Simulation summary

At the PBEsol on HSE06 geometries level, an Ir-on-Al substitution (Ir_Al) in alpha-aluminum oxide (R-3c) (charge -2, spin 1, about C3 symmetry, nucleus: Al with 6 O at 1.91 to 1.93 Å, 2.7 Å from the atom with the most spin) (remark: this charge is never the stable one; the isotropic part lacks core polarization) shows an isotropic ²⁷Al HFCC of -3.59 MHz and a ²⁷Al anisotropic hyperfine constant b (A∥ = a + 2b) of 0.64 MHz.
According to HSE06, Ge on Al's site next to O on N's site in wurtzite AlN (P63mc) (charge +1, spin 1/2, about Cs symmetry, nucleus: Al with 1 O at 1.83 Å and 3 N at 1.86 to 1.89 Å, 3.29 Å from the atom with the most spin, mean of 2 alike) (remark: this charge is never the stable one; the isotropic part lacks core polarization) has an isotropic ²⁷Al HFCC of -4.68 MHz and a ²⁷Al anisotropic hyperfine constant b (A∥ = a + 2b) of 0.74 MHz.